Computed values

We ran hybrid DFT (HSE06) on the neutral Co vacancy (VCo) in tetragonal CsCoC4O4 (space group I-4, No. 82) (40-atom cell) and found that its computed maximum gap around the Fermi energy is 3.287 eV, its computed gap between the highest occupied and lowest unoccupied levels is 1.148 eV, its total magnetic moment per cell is 1 μB and its maximum spin magnetic moment on a single atom is 0.040 μB.
We ran r²SCAN+D3(BJ) on hexagonal Sb2Te and found that its a is 4.308 Å and its cell length c is 17.75 Å. Experimentally, it has a = 4.274, c = 17.652 Å (trigonal).
When the (110) surface of antifluorite magnesium germanide (space group Fm-3m, No. 225) (13.5 Å film) is calculated with HISS, the VBM depth below vacuum is 4.18 eV.
We ran DFT (r2SCAN) on the (110) surface of tetragonal Zr4CN (space group I41md, No. 109) (5.4 Å film) and found that its average nearest-neighbour interatomic distance is 2.218 Å, its slab thickness between the outermost nuclei is 4.203 Å and its minimum nearest-neighbour distance is 2.135 Å.